Q: What does r²SCAN give for Cu2MgSiSe3S (Pmn2_1, #31)?
A: The magnetic moment is 0.0 μB/atom.

Q: What does r²SCAN+rVV10 give for Ac3InSe6 (Cmc2_1, #36)?
A: The magnetic moment is 0.0 μB/atom.

Task: estimate the r²SCAN+rVV10 result for Na6Ge2Se7 (C2/c, #15).
Answer: magnetic moment 0.0 μB/atom

Task: estimate the r²SCAN+rVV10 result for NaAgBi (P-6m2, #187).
Answer: magnetic moment 0.0 μB/atom

Task: estimate the r²SCAN+rVV10 result for chalcopyrite AgGaSe2.
Answer: magnetic moment 0.0 μB/atom

Q: What does r²SCAN+U give for MgFeTi(PO4)3 (R3c)?
A: The magnetic moment is 0.0 μB/atom.

Q: What does r²SCAN give for Ag2BeSiTe4 (I-42m, #121)?
A: The magnetic moment is 0.0 μB/atom.

Task: estimate the r²SCAN result for CdAlAsS (R3m).
Answer: magnetic moment 0.0 μB/atom

Task: estimate the r²SCAN result for LaCu2Si2 (I4/mmm, #139).
Answer: magnetic moment 0.0 μB/atom

Task: estimate the r²SCAN result for Ti3NbAl2 (P-3m1, #164) (remark: the magnetic order is undecided).
Answer: magnetic moment 0.0 μB/atom

Task: estimate the r²SCAN result for HgGaAlO4 (Imma, #74).
Answer: magnetic moment 0.0 μB/atom

Q: What does r²SCAN+U give for MnFe7(AsO4)8 (Pm, #6) (remark: the magnetic order is undecided)?
A: The magnetic moment is 0.0 μB/atom.

Task: estimate the r²SCANh result for Mg2ZnTe3 (Cc, #9).
Answer: magnetic moment 0.0 μB/atom

Q: What does r²SCAN+rVV10 give for CsTbMgTe3 (Cmcm, #63) (remark: 4f moments left out)?
A: The magnetic moment is 0.0 μB/atom.

Q: What does r²SCAN+rVV10 give for K2Ca(SeO3)2 (R-3, #148)?
A: The magnetic moment is 0.0 μB/atom.

Q: What does PBEsol give for PtGa (P6_3/mmc, #194)?
A: The magnetic moment is 0.0 μB/atom.

Q: What does r²SCAN give for Cu2InGaO4 (P-3m1)?
A: The magnetic moment is 0.0 μB/atom.

Task: estimate the r²SCAN result for AgNb3O8 (P2_1/c, #14).
Answer: magnetic moment 0.0 μB/atom

Task: estimate the r²SCAN+rVV10 result for Na3SmBr6 (R3) (remark: 4f moments left out).
Answer: magnetic moment 0.0 μB/atom

Q: What does r²SCAN0 give for Ba7Sr8LaO16 (R-3m, #166)?
A: The magnetic moment is 0.0 μB/atom.

Q: What does r²SCAN give for LaSbO3 (P21/m)?
A: The magnetic moment is 0.0 μB/atom.

Task: estimate the r²SCAN+rVV10 result for Ca4Ti3O10 (Pbca, #61).
Answer: magnetic moment 0.0 μB/atom

Task: estimate the r²SCAN result for RbZr4S8 (R-3m, #166).
Answer: magnetic moment 0.0 μB/atom

Q: What does r²SCAN give for Pd2Se3 (Pmmn, #59)?
A: The magnetic moment is 0.0 μB/atom.

Task: estimate the r²SCANh result for HgZn7In16O32 (P-43m).
Answer: magnetic moment 0.0 μB/atom

Q: What does r²SCAN+rVV10 give for HgCd2Te3 (P3m1, #156)?
A: The magnetic moment is 0.0 μB/atom.

Task: estimate the r²SCAN+rVV10 result for Ba3Pd2Bi3 (Cmcm).
Answer: magnetic moment 0.0 μB/atom

Q: What does r²SCAN+rVV10 give for Ag2GeTe2Se (Imm2, #44)?
A: The magnetic moment is 0.0 μB/atom.

Q: What does r²SCAN+rVV10 give for CuGa5Se8 (C2, #5)?
A: The magnetic moment is 0.0 μB/atom.

Task: estimate the r²SCAN result for CsMn2P2 (I4/mmm, #139).
Answer: magnetic moment 0.0 μB/atom

Task: estimate the PBEsol result for Y4IrIn (F-43m, #216).
Answer: magnetic moment 0.0 μB/atom

Task: estimate the r²SCAN result for Mo2Ni (I4/mmm, #139).
Answer: magnetic moment 0.0 μB/atom